Crystal & Space group & System & Theory & Remark & Result \\
\hline
a-In–Ga–Zn–O with cation ratio In:Ga:Zn = 1:1:2 & - & O atom (neighbours In at 2.13 Å (which has 5 O), In at 2.21 Å (5 O), In at 2.23 Å (6 O), In at 2.27 Å (6 O); 2.52 Å from the defect) at interstitial H (charge -1; as H on metal; nearest metals Zn at 1.5 Å, In at 2.0 Å, In at 3.3 Å, Zn at 3.6 Å and In at 3.7 Å) & LAK on r²SCAN geometries & such values missed their lab check; a learned potential made the glass; usually not the lowest form at this charge; includes a lasting rearrangement of the glass & quadrupole coupling C_Q of ¹⁷O -3.16 MHz; field-gradient asymmetry η 0.47 \\
amorphous SiO2 with 4.1 OH per nm² & - & reaction OH* + MeSO3H → O3SMe* + H2O (surface group's replacement), 1.45 nm² cell & RPBE//r²SCAN+rVV10 & not checked against measurements; one patch of a glass that a learned potential made & adsorption energy before reaction (negative if bound) -0.27 eV; reaction energy (from the separated reactants to the separated products) 0.00 eV; reaction energy (from the separated reactants to the separated products, at the best site found) 0.07 eV; reaction energy (from the separated reactants to the adsorbed products, before desorption) -0.22 eV; desorption energy of the gaseous product 0.22 eV \\
the gas-phase dissociative electron attachment e⁻ + ZrF4(AsH3) → ZrF4⁻ + AsH3 & - & - & PBE0-D3(BJ)//ωB97X-D3(BJ) & not checked against measurements & thermochemical threshold energy at 0 K -0.27 eV \\
P-4m2 Si₃Ge with 7.5×10²⁰ Sn atoms/cm³ occupying 6.25% of the Ge positions & - & ordered alloy, periodic array of neutral dopants, at the undoped r2SCAN lattice, no spin-orbit coupling & LAK on r²SCAN geometries & not checked against measurements & shift of the valence band edge on doping (aligned at the host's cores) 0.028 eV; spectral weight kept by the valence band edge 99 %; share of the valence band edge on Sn 3.7 %; shift of the conduction band edge on doping (aligned at the host's cores) -0.004 eV; spectral weight kept by the conduction band edge 99 %; share of the conduction band edge on Sn 3.1 % \\
single Sr atom on freestanding pristine monolayer 1T-ZrS₂ & - & - & rev-vdW-DF2 on r²SCAN+rVV10 geometries & the same calculation in r2SCAN+rVV10 missed its lab check & binding energy (at its deepest site, against the free atom, positive if bound) 3.79 eV \\
C & Fd3̄m, cubic & substitutional hafnium atom & HSE06 hybrid DFT & - & distance from the Hf atom to its nearest neighbour, C (charge +1) 1.88 Å; displacement of the Hf atom from the lattice site (charge +1) 0.43 Å; distance from the Hf atom to its nearest neighbour, C (charge -1) 1.90 Å; displacement of the Hf atom from the lattice site (charge -1) 0.07 Å \\
SiH₂ adsorbed on silicon (100)-(2×1) terminated with one H per dimer atom & - & coverage 0.85 per nm², intact & r²SCAN+rVV10 & at best metastable, as a reacted form is lower in r2SCAN+rVV10 & deformation energy of the surface 0.36 eV; deformation energy of the adsorbate 0.02 eV; interaction energy of the deformed adsorbate and surface -1.60 eV; nonlocal dispersion term of the adsorption energy -0.17 eV; zero-point energy change on adsorption 0.12 eV; highest harmonic wavenumber of the adsorbate 2058 cm-1 \\
(001)-oriented polar orthorhombic Hf₀.₅Zr₀.₅O₂ (space group Pca2_1) between short-circuited (111)-oriented palladium electrodes & - & 8 cation planes thick, ordered alloy, fcc Pd strained to fit the film, abrupt single-domain model, polarization counted from cubic fluorite & r²SCAN+rVV10 & not checked against measurements; the electrode is strained by up to 5.4% & out-of-plane polarization in the film's middle as a share of the bulk's 111 % \\
CoSi₂ & Fm3̄m, cubic & free-standing 3.07 nm thick (111) film, 30 atomic layers, both faces Si-terminated and cut 0.77 Å above the next Co layer, with 8.2 F atoms/nm² adsorbed in an ordered layer on the top face, 300 K, current along [1-21] & RPBE on rescaled r²SCAN geometries & not checked against measurements & ballistic conductance per width 27.3 G₀/nm; ballistic conductance per cross-sectional area 0.681 ×10¹⁵ S/m²; ratio to the bulk's ballistic conductance per area 0.854; ratio to the bulk's conductivity (at the same constant relaxation time) 0.704; ratio to the clean film's ballistic conductance (along the same crystal direction) 0.922 \\
the aqueous oxidation of the Ga-As bond of Ga(OH)2(H2O)-AsH2 (a cluster model of GaAs) by Br2 & - & 3 further explicit waters, etchant at 1 mol/L, multistep oxidation & r²SCAN-D4/SMD//B3LYP-D4 & this method missed its lab check; includes the metal's uptake of water; the metal may hold too few waters & Gibbs energy of the reactant complex relative to the separated reactants (25 °C) -1.4 kJ/mol; Gibbs energy of the first intermediate relative to the separated reactants (with the bond whole and no new group other than water on the metal after the oxidant has split, 25 °C) -135.0 kJ/mol; Gibbs energy of the second intermediate relative to the separated reactants (with the bond whole and no new group other than water on the metal after the oxidant has split, 25 °C) -168.7 kJ/mol; Gibbs energy of the third transition state relative to the separated reactants (Ga-Br forms, Ga-As breaks and As-Br breaks, 25 °C) -156.6 kJ/mol; Gibbs energy of the product complex relative to the separated reactants (25 °C) -235.9 kJ/mol \\
O-site Cl dopant in amorphous InGaZnO (In/Ga/Zn = 4/1/1) & - & Fermi level at the conduction band minimum, against ½Cl2 and ½O2 & HSE06 (relaxed in HSE06) & a learned potential made the glass; not checked against measurements; some sites trap no further electrons & standard deviation over sites of the formation energy (charge +1) 0.44 eV \\
reaction cyclo[CH(SiCl2)CHCHCHCH]* → cyclo[CH(SiCl)CHCHCHCH]* + Cl* on Si-terminated TiSi(210) (axes b < c < a) & - & - & r²SCAN+rVV10//rev-vdW-DF2 & not checked against measurements & reaction energy (each species adsorbed separately) -0.11 eV \\
*CH₃C(O)CHCHCHC + *O → *CH₂C(O)CHCHCHC + *OH on Rh(211) & - & - & r²SCAN+rVV10//rev-vdW-DF2 & not checked against measurements; the slab's lower magnetic state isn't used & reaction energy (each species adsorbed separately) -0.24 eV \\
InGaZnO₄ in the amorphous phase & - & O atom (bonded to 2 In and 1 Zn at 1.85 to 2.08 Å), defect-free, quenched sample 4 & r²SCAN with semicore states & such values missed their lab check; a learned potential made the glass & quadrupole coupling C_Q of ¹⁷O 4.58 MHz \\
clean Ru(0001) surface & - & reaction CH3S* → CH3* + S* at a full inhibitor layer of methanethiol (bound by MeSH → CH3S* + ½ H2; 6.3 per nm²), 1.57 nm² cell & transition-state theory on optB88-vdW//r²SCAN+rVV10 & r2SCAN+rVV10 missed its lab check on layers' densities and losses; the product can fall back, so it assumes a further step that takes 1 s; the products may lie far above their lowest places & log10 of the net rate per site in s⁻¹, ignoring competing reactions (150 °C) -0.5; log10 of the net rate per site in s⁻¹, ignoring competing reactions (250 °C) -0.4; log10 of the net rate per site in s⁻¹, ignoring competing reactions (350 °C) -0.3; log10 of the net rate per site in s⁻¹, ignoring competing reactions (450 °C) -0.3 \\
decomposition of adsorbed MoF₆ to adsorbed MoF₅ and adsorbed F on silicon-terminated tetragonal MoSi₂(112) with 9.7 preadsorbed fluorine atoms per square nanometer & - & 1.24 nm² cell & optB88-vdW//rev-vdW-DF2 & the same calculation in rev-vdW-DF2 missed its lab check on clean surfaces' barriers; the barrier may be too high, as the path starts above the reactants' lowest state; the surface itself rearranges; the layer rearranges into a higher form than its reference, and a lower one may exist; may include a further rebuilding of the surface; the clean surface's value is doubtful & energy of the transition state less that on the clean surface, both relative to the gas 1.53 eV \\
a-In–Ga–Zn–O with cation ratio In:Ga:Zn = 1:3:2 & - & O atom (bonded to 1 In, 1 Ga and 1 Zn; 3.11 Å from the defect) at an O vacancy holding two H (charge 0; as two H on metals; the missing O was bonded to 2 In, 1 Ga and 1 Zn; nearest metals In at 1.6 Å, Ga at 1.8 Å, Zn at 2.7 Å, In at 3.3 Å and Ga at 3.8 Å) & r2SCAN meta-GGA & such values missed their lab check; a learned potential made the glass; the structure isn't a minimum in HSE06; includes a lasting rearrangement of the glass & quadrupole coupling C_Q of ¹⁷O 4.98 MHz; field-gradient asymmetry η 0.54 \\
the gas-phase dissociation POBr2⁺ → PBr2⁺ + O & - & - & ωB97M-V//ωB97X-D3(BJ) & not checked against measurements & dissociation energy at 0 K 4.57 eV \\
adsorbed ZrCl₄ on hydroxylated bixbyite-type In₂O₃(111), 3.4 bridging OH/nm² & - & coverage 0.56 per nm², intact & RPBE-D3//r²SCAN+rVV10 & not checked against measurements; at best metastable, as a reacted form is lower in r2SCAN+rVV10; a bond of the surface opens & adsorption energy (negative if bound) -2.07 eV \\
amorphous Al₂O₃ with 7.2 OH groups/nm² & - & surface O atom (bonded to H and 2 Al; donating an H bond to O; 2.5 Å below the adsorbate-free surface's top heavy atom) beside reacted SiHCl3 (split into Cl2H2OSi (with OH from the slab, with no bond to the surface) and Cl (on Al)), coverage 0.90 per nm² & PBEsol ΔSCF on r²SCAN+rVV10 geometries & its lab check passed, but had no case like this; one small patch, and a learned potential made the glass; the surface is metastable, as it has a lower form; other products may be lower & core-level O 1s binding energy (from the vacuum level of the adsorbate-free surface, calibrated to one measured line) 537.71 eV; core-level O 1s binding-energy shift (relative to the substrate's own line) 1.67 eV \\
amorphous In-Ga-Zn oxide (In:Ga:Zn = 5:1:3) & - & O atom (bonded to 3 In; 3.06 Å from the defect) at interstitial H (charge +1; as a hydroxyl; nearest metals In at 2.5 Å, In at 2.7 Å, Zn at 2.8 Å, In at 2.9 Å and In at 3.0 Å) & HSE06 on r²SCAN geometries & such values missed their lab check; a learned potential made the glass & quadrupole coupling C_Q of ¹⁷O 5.11 MHz \\
the aqueous cleavage of the Si-H bond of Si(SiH3)3-H (a cluster model of silicon) by water (helped by F⁻) & - & 3 further explicit waters, etchant at 1 mol/L, an alternative to the lowest path found, associative path & r²SCAN-D4/SMD//B3LYP-D4 & this method missed its lab check & Gibbs energy barrier at 25 °C (largest rise from the reactants or any minimum reached first) 141.7 kJ/mol \\
Hf₀.₅Zr₀.₅O₂ (Pca2₁) & - & (001) film at -1% biaxial strain, one quasi-random Hf16Zr16O64 cell & r2SCAN meta-GGA & not checked against measurements & lattice constant a 5.214 Å; lattice constant b 5.000 Å; lattice constant c 5.110 Å \\
W(110) + 14.2 H/nm² (adsorbed on the bare surface) & - & removal of one surface atom as W(g), 0.85 nm² cell & RPBE//r²SCAN+rVV10 & not checked against measurements; an upper bound & removal energy (at the easiest site found, with any ligands taken from the surface) 8.79 eV \\
a single F adatom on Ir(111) & - & - & r²SCAN+rVV10 & - & distance to the nearest Ir atom (at the easiest hop's saddle) 2.09 Å; height above the clean surface's outermost atom (at the easiest hop's saddle) 1.77 Å; Bader charge (at the easiest hop's saddle) -0.61 e; magnitude of its Hirshfeld spin moment (at the easiest hop's saddle) 0.00 μB \\
solution-phase reaction H₂O + Si(GeH₃)(OSiH₃)₃ → Si(OH)(OSiH₃)₃ + GeH₄ (solvent: water) & - & undissociated molecules at 1 mol/L in pure water, no explicit solvent & ωB97M-V/SMD//B3LYP-D4 & checked against only a few measurements & Gibbs energy of reaction at 25 °C -110.4 kJ/mol; electronic energy of reaction -94.7 kJ/mol \\
Ce-doped polar orthorhombic Hf₀.₅Zr₀.₅O₂ (Pca2₁) with Ce on 6.25% of cation sites & - & (001) film at +2% biaxial strain, one quasi-random Hf15Zr15Ce2O64 cell & r2SCAN meta-GGA & not checked against measurements & mean static permittivity (at fixed strain) 27.8; static permittivity normal to the film (at fixed strain) 28.8; mean optical permittivity 5.00; static permittivity along the long axis a (at fixed strain) 22.5; static permittivity along b (at fixed strain) 32.1; static permittivity along the polar axis c (at fixed strain) 28.8 \\
Co/Si-terminated CoSi(100) with adsorbed CHNH & - & - & rev-vdW-DF2 & - & net Bader charge on the adsorbate -0.66 e; work function change on adsorption (one adsorbate per 1.17 nm²) -0.53 eV; highest harmonic wavenumber of the adsorbate 3366 cm-1 \\
the gas-phase dissociative ionization e⁻ + CuCl(OH) → Cu(OH) + Cl⁺ + 2 e⁻ & - & - & PBE0-D3(BJ)//ωB97X-D3(BJ) & not checked against measurements; the double hybrid and the other functionals disagree & thermochemical threshold energy at 0 K 16.26 eV \\
SiMe2Cl2 adsorbed on amorphous HfO2 with 6.7 OH per nm² & - & coverage 0.84 per nm², reacted: split into SiC2H6Cl (on O) and Cl (on Hf), 1 Si-Cl bond opened & HSE06-D3//r²SCAN+rVV10 & not checked against measurements; one small patch, and a learned potential made the glass; other products may be lower & reactive adsorption energy from the gas (negative if exothermic) -1.85 eV \\
surface reaction cyclo[CH(SiI₂)CHCHCHCH]* → (C5H5)* + SiI₂* over the Si-terminated (101̄2) plane of TaSi₂ & - & - & optB88-vdW//rev-vdW-DF2 & not checked against measurements & reaction energy (each species adsorbed separately) 0.46 eV \\
interstitial Cl in amorphous In-Ga-Zn oxide (In:Ga:Zn = 1:2:1) & - & at a site where it rests at charge -1 as a chloride ion, with Cl bonded to Ga at 2.28 Å, In at 2.57 Å, Fermi level at the conduction band minimum, against ½Cl2 & HSE06 hybrid DFT & a learned potential made the glass; not checked against measurements; one site in one model; includes a lasting rearrangement of the glass & formation energy (charge -1) -1.77 eV \\